the gas-phase dissociation Ru(CO)3(py) → Ru(CO)2(py) + CO, py: pyridine by PBE0-D3(BJ)//ωB97X-D3(BJ) (remark: not checked against measurements) -> bond dissociation energy at 0 K 1.82 eV